Computed values

compound & space group & functional & result & measured \\
\hline
cadmium metastannate & R3c, no. 161 & MACE-MPA-0 (machine-learned potential) & C$_{44}$ 66.46 GPa; highest Γ-point phonon frequency of the simulation cell 665.0 cm^-1; VRH Poisson's ratio 0.302; isotropic aggregate V$_P$ 5.722 km s⁻¹; polycrystalline shear wave velocity 3.045 km s⁻¹; θ$_D$ from the mean sound velocity 432.6 K & CdSnO3 (perovskite structure, Pnma): longitudinal speed of sound 6.33 km/s (polycrystal), transverse speed of sound 3.38 km/s (polycrystal) \\
TiNbAu & P4/nmm & SevenNet-l3i5 (machine-learned potential) & C$_{44}$ 29.39 GPa; VRH Poisson's ratio 0.429; isotropic aggregate V$_P$ 3.898 km s⁻¹; polycrystalline shear wave velocity 1.376 km s⁻¹; θ$_D$ from the mean sound velocity 179.0 K & - \\